DFT results

scalar-relativistic CCSD(T) run on isolated system of one neutral beryllium atom and one neutral iodine atom, lowest potential curve found, separated-atom asymptote set to zero (remark: not checked against measurements) finished: two-body interaction energy at 0.45 Å separation = 652.0 eV, two-body interaction energy at 0.5 Å separation = 495.9 eV, two-body interaction energy at 0.6 Å separation = 293.7 eV, two-body interaction energy at 0.7 Å separation = 179.2 eV, two-body interaction energy at 0.8 Å separation = 113.9 eV, two-body interaction energy at 0.9 Å separation = 75.37 eV
scalar-relativistic LDA run on isolated system of one neutral titanium atom and one neutral osmium atom, lowest potential curve found, separated-atom asymptote set to zero (remark: not checked against measurements; lacks spin-orbit coupling, which matters here) finished: two-body interaction energy at 1.6 Å separation = -5.526 eV, two-body interaction energy at 1.8 Å separation = -8.223 eV
scalar-relativistic r2SCAN run on isolated system of one neutral oxygen atom and one neutral molybdenum atom, lowest potential curve found, separated-atom asymptote set to zero (remark: not checked against measurements) finished: two-body interaction energy at 0.15 Å separation = 11010.3 eV, two-body interaction energy at 0.2 Å separation = 6470.2 eV, two-body interaction energy at 0.25 Å separation = 4068.5 eV, two-body interaction energy at 0.3 Å separation = 2659.0 eV, two-body interaction energy at 0.35 Å separation = 1804.6 eV, two-body interaction energy at 0.4 Å separation = 1270.2 eV
scalar-relativistic LDA run on isolated system of one neutral copper atom and one neutral mercury atom, lowest potential curve found, separated-atom asymptote set to zero (remark: not checked against measurements) finished: two-body interaction energy at 1.4 Å separation = 29.93 eV, two-body interaction energy at 1.5 Å separation = 18.56 eV, two-body interaction energy at 1.6 Å separation = 11.24 eV, two-body interaction energy at 1.8 Å separation = 3.530 eV, two-body interaction energy at 2 Å separation = 0.474 eV, two-body interaction energy at 2.2 Å separation = -0.608 eV
scalar-relativistic PBE0 run on isolated system of one neutral potassium atom and one neutral ruthenium atom, lowest potential curve found, separated-atom asymptote set to zero (remark: not checked against measurements) finished: two-body interaction energy at 0.25 Å separation = 8840.7 eV, two-body interaction energy at 0.3 Å separation = 5875.6 eV, two-body interaction energy at 0.35 Å separation = 4041.9 eV, two-body interaction energy at 0.4 Å separation = 2803.0 eV, two-body interaction energy at 0.45 Å separation = 2011.3 eV, two-body interaction energy at 0.5 Å separation = 1483.6 eV
scalar-relativistic LDA run on isolated system of one neutral cobalt atom and one neutral yttrium atom, lowest potential curve found, separated-atom asymptote set to zero (remark: not checked against measurements) finished: two-body interaction energy at 0.25 Å separation = 10680.5 eV, two-body interaction energy at 0.3 Å separation = 6996.9 eV, two-body interaction energy at 0.35 Å separation = 4642.3 eV, two-body interaction energy at 0.4 Å separation = 3224.2 eV, two-body interaction energy at 0.45 Å separation = 2310.7 eV, two-body interaction energy at 0.5 Å separation = 1682.3 eV
scalar-relativistic MP2 run on an isolated pair of neutral He and Zn atoms, lowest electronic state found, relative to the separate atoms (remark: not checked against measurements) finished: two-body interaction energy at 2 Å separation = 0.674 eV, two-body interaction energy at 2.2 Å separation = 0.399 eV, two-body interaction energy at 2.4 Å separation = 0.230 eV, two-body interaction energy at 2.6 Å separation = 0.128 eV, two-body interaction energy at 2.8 Å separation = 0.069 eV, two-body interaction energy at 3 Å separation = 0.035 eV
scalar-relativistic ωB97M-V run on an isolated pair of neutral Li and Ta atoms, lowest electronic state found, relative to the separate atoms (remark: not checked against measurements) finished: two-body interaction energy at 0.4 Å separation = 688.3 eV, two-body interaction energy at 0.45 Å separation = 493.8 eV, two-body interaction energy at 0.5 Å separation = 360.8 eV, two-body interaction energy at 0.6 Å separation = 203.4 eV
scalar-relativistic LDA run on an isolated pair of neutral Si and Cr atoms, lowest electronic state found, relative to the separate atoms (remark: not checked against measurements) finished: two-body interaction energy at 1.6 Å separation = 1.517 eV, two-body interaction energy at 1.8 Å separation = -1.156 eV, two-body interaction energy at 2 Å separation = -2.056 eV
scalar-relativistic Hartree-Fock run on isolated system of one neutral sodium atom and one neutral tantalum atom, lowest potential curve found, separated-atom asymptote set to zero (remark: not checked against measurements; lacks spin-orbit coupling, which matters here) finished: two-body interaction energy at 2.6 Å separation = 0.481 eV
scalar-relativistic r2SCAN run on isolated system of one neutral iron atom and one neutral bismuth atom, lowest potential curve found, separated-atom asymptote set to zero (remark: not checked against measurements) finished: two-body interaction energy at 0.8 Å separation = 487.7 eV, two-body interaction energy at 0.9 Å separation = 305.0 eV
scalar-relativistic MP2 run on isolated system of one neutral beryllium atom and one neutral cobalt atom, lowest potential curve found, separated-atom asymptote set to zero (remark: not checked against measurements; less sure, as one determinant describes the pair poorly; far from CCSD(T), as second order isn't enough) finished: two-body interaction energy at 1.6 Å separation = -0.829 eV
scalar-relativistic Hartree-Fock run on isolated system of one neutral strontium atom and one neutral cadmium atom, lowest potential curve found, separated-atom asymptote set to zero (remark: not checked against measurements) finished: two-body interaction energy at 1.3 Å separation = 65.51 eV, two-body interaction energy at 1.4 Å separation = 46.04 eV, two-body interaction energy at 1.5 Å separation = 32.95 eV, two-body interaction energy at 1.6 Å separation = 23.98 eV, two-body interaction energy at 1.8 Å separation = 13.42 eV, two-body interaction energy at 2 Å separation = 7.884 eV
scalar-relativistic ωB97M-V run on an isolated pair of neutral S and Ge atoms, lowest electronic state found, relative to the separate atoms (remark: not checked against measurements) finished: two-body interaction energy at 1.1 Å separation = 50.10 eV, two-body interaction energy at 1.2 Å separation = 30.87 eV, two-body interaction energy at 1.3 Å separation = 17.60 eV, two-body interaction energy at 1.4 Å separation = 8.584 eV, two-body interaction energy at 1.5 Å separation = 2.619 eV, two-body interaction energy at 1.6 Å separation = -1.200 eV
scalar-relativistic LDA run on an isolated pair of neutral Sb and Os atoms, lowest electronic state found, relative to the separate atoms (remark: not checked against measurements; lacks spin-orbit coupling, which matters here) finished: two-body interaction energy at 1.1 Å separation = 190.9 eV, two-body interaction energy at 1.2 Å separation = 122.6 eV, two-body interaction energy at 1.3 Å separation = 78.69 eV, two-body interaction energy at 1.4 Å separation = 49.54 eV, two-body interaction energy at 1.5 Å separation = 30.71 eV, two-body interaction energy at 1.6 Å separation = 17.87 eV
scalar-relativistic MP2 run on isolated system of one neutral nickel atom and one neutral iodine atom, lowest potential curve found, separated-atom asymptote set to zero (remark: not checked against measurements) finished: two-body interaction energy at 0.3 Å separation = 9112.4 eV, two-body interaction energy at 0.9 Å separation = 257.2 eV, two-body interaction energy at 1 Å separation = 155.1 eV, two-body interaction energy at 1.1 Å separation = 94.63 eV, two-body interaction energy at 1.2 Å separation = 58.71 eV, two-body interaction energy at 1.3 Å separation = 36.70 eV